compound, space group, case, method, result
tetragonal VCr₇, I4/mmm, at a pressure of 2 GPa, DFT (PBEsol), atomic volume 11 Å³ per atom
Y3TaO7, Cmcm, +6.75% shear strain between [001] and [100], evGW0@r2SCAN, calculated lowest direct bandgap 5.677 eV